crystal & symmetry & functional & remark & final-state energy E$_{FS}$ for CH$_4$ dissociation (adjacent fragments, RPBE) [eV] \\
\hline
(010)-oriented Fe$_3$Al$_2$Si$_3$ surface & P$\bar{1}$ & RPBE & on (010), C next to Al and Fe, H to Fe & 0.36 \\
(10$\bar{1}$0)-oriented Re$_2$B$_3$ surface & P6$_3$/mmc & RPBE & on (10−10), nearest to Re & -0.39 \\
(0001)-oriented PrCuAl$_2$ surface & R$\bar{3}$m & RPBE & on (0001), C next to Pr, H to Cu and Pr & 0.43 \\